Calculated properties

Q: What does HSE06 give for the N_O–Y_Hf center in monoclinic HfO2 (charge -1, spin 1/2, on the O site with 4 Hf at a mean 2.20 Å, about C1 symmetry, nucleus: Y with 6 O at 2.14 to 2.32 Å and 1 N at 2.45 Å, part of the defect, 2.45 Å from the atom with the most spin) (remark: this charge is never the stable one; the isotropic part lacks core polarization)?
A: The ⁸⁹Y principal hyperfine coupling constant (smallest in magnitude) is -11.0 MHz, the ⁸⁹Y HFC principal value (middle in magnitude) is -11.1 MHz and the yttrium-89 principal hyperfine coupling of greatest magnitude is -29.0 MHz.

Task: estimate the HSE06 result for the Al_Y–V_O center in cubic Y2O3 in #206 (charge +1, spin 1/2, on the Y site with 6 O at a mean 2.28 Å, about C1 symmetry, nucleus: Y with 5 O at 2.20 to 2.39 Å, 4.04 Å from the atom with the most spin) (remark: hardly checked against measurements for such a metal; the orbital term is left out, and may be large; the isotropic part lacks core polarization).
Answer: ⁸⁹Y principal hyperfine coupling constant (smallest in magnitude) -58.4 MHz, ⁸⁹Y HFC principal value (middle in magnitude) -58.9 MHz and yttrium-89 principal hyperfine coupling of greatest magnitude -74.7 MHz

Task: estimate the HSE06 result for N on O's site next to Y on Al's site in alpha-Al2O3 in R-3c (charge 0, spin 1/2, about C1 symmetry, nucleus: Y with 5 O at 2.06 to 2.28 Å and 1 N at 2.31 Å, part of the defect, 2.31 Å from the atom with the most spin) (remark: the isotropic part lacks core polarization).
Answer: ⁸⁹Y principal hyperfine coupling constant (smallest in magnitude) -23.3 MHz, ⁸⁹Y HFC principal value (middle in magnitude) -23.5 MHz and yttrium-89 principal hyperfine coupling of greatest magnitude -44.6 MHz